Compound & Symmetry & Functional & Energy of formation [eV per atom] \\
\hline
KBrF2 & P63/mmc & DFT (r2SCAN) & -1.92 \\
CaAuAg & Imm2 & DFT (r2SCAN) & -0.55 \\